Simulation summary

formula	symmetry	system	theory	theoretical band gap [eV]
Sc-Nb-Zn compound Sc2NbZn	P4/mmm, No. 123	under biaxial strain of -3.6% in the (100) plane	HSE06	0.00